Simulation summary

Q: What does SevenNet-l3i5+D3(BJ) (machine-learned potential) give for a 2D sheet of GaIn2Sb3Se6Te3 (remark: doubtful: the cell and its end members may not have kept one structure)?
A: The mixing enthalpy ΔH_mix with respect to SbGaSe2Te and SbInSe2Te in the same 2D structure is -2.873 meV/atom.